Simulation summary

Formula & System & Method & Remark & C_Q (e²qQ/h) of ⁶⁷Zn [MHz] \\
\hline
low-density amorphous InGaZnO$_4$ (5.53 g/cm³) & Zn atom (bonded to 4 O at 1.93 to 2.14 Å), melt-quench model no. 5, without defects & HSE06 on r2SCAN geometries & such values missed their lab check; a learned potential made the glass & 17.5 \\